Task: estimate the result of a mean-field microkinetic model on r²SCAN+rVV10//rev-vdW-DF2 (worse than guessing on published processes) for AB-type thermal ALD of MoSi2 on silicon-terminated hexagonal MoSi2(10-11) (A = MoI4, B = Si2H6) (doses: 10 Pa for 2 s then 100 Pa for 10 s, with 5 s purges) (remark: this model missed its lab check; growth from the precursor alone may be false; saturation is unsure, as dense layers rebuild the surface; unlimited, CVD-like growth from an endless supply of gas, with solid MoI2 favoured; the amount may depend on the film's assumed reach).
Answer: net number of Mo atoms deposited per unit area per cycle at 300 °C 34 atoms/nm² and net number of Si atoms deposited per unit area per cycle at 300 °C 69 atoms/nm²